Calculated properties

rutile SnO2 [P42/mnm], Bi on Sn's site, charge 0, spin 1/2, about D2h symmetry, nucleus: Sn with 6 O at 2.06 to 2.07 Å, 5.73 Å from the atom with the most spin, mean of 8 alike by DFT-HSE06 (remark: the isotropic part lacks core polarization) => ¹¹⁹Sn isotropic hyperfine parameter -40.5 MHz, anisotropic ¹¹⁹Sn hyperfine coupling constant b (A∥ = a + 2b) -0.30 MHz
hydroxylated (001) face of monoclinic-phase HfO2 bearing 7.6 bridging OH groups per square nanometer, surface Hf atom (bonded to 6 O and H; 1.1 Å below the adsorbate-free surface's top heavy atom) beside reacted B2H6 (rearranged), coverage 0.95 per nm² by PBEsol ΔSCF on r2SCAN+rVV10 geometries (remark: its lab check passed, but had no case like this; its calibration, in a metal, may not carry over; other products may be lower; less sure for a transition metal in a compound) => Hf 4f7/2 binding energy (referenced to the vacuum level of the adsorbate-free surface, calibrated to one measured line) 21.25 eV
the gas-phase addition Nb((CH3)3CN)(N(CH3)2)3 + SiH2Cl2 → Nb(SiH2ClNC(CH3)3)(N(CH3)2)3Cl by ωB97X-D3(BJ) => Nb Hirshfeld charge (first reactant) 0.78 e, length of the reacting Si–Cl bond in the second reactant 2.04 angstrom, Mayer bond order of the second reactant's reacting silicon–chlorine bond 1.18, Hirshfeld atomic charge q(Si) in the second reactant 0.35 e
amorphous In-Zn oxide (In:Zn = 1:5), Zn atom (bonded to 4 O at 1.93 to 2.06 Å) (the higher in coupling of 2 such), defect-free, quenched sample 4 by r2SCAN with semicore states (remark: such values missed their lab check; a learned potential made the glass) => ⁶⁷Zn quadrupole coupling constant (C_Q) 18.0 MHz